DFT results

We ran r2SCAN+rVV10 on ordered CdTe0.5Se0.5 in P-4m2 and found that its magnetization M is 0.00 μB per atom.
When ZnSiBi2 in I-42d is calculated with r2SCAN+rVV10, the magnetization M is 0.00 μB per atom.
We ran r2SCAN+rVV10 on Ga2SeS in Pnma and found that its magnetization M is 0.00 μB per atom.
When MgBe2N2 in P-3m1 is calculated with r2SCAN+rVV10, the magnetization M is 0.00 μB per atom.
When ordered In0.75Al0.25P in P-43m is calculated with r2SCAN meta-GGA, the magnetization M is 0.00 μB per atom.
When CaMgAu in Pnma is calculated with r2SCAN meta-GGA, the magnetization M is 0.00 μB per atom.
When PbLaO in P4/nmm is calculated with r2SCAN meta-GGA, the magnetization M is 0.00 μB per atom.
We ran r2SCAN meta-GGA on LiSrTa2O6F in Imma and found that its magnetization M is 0.00 μB per atom.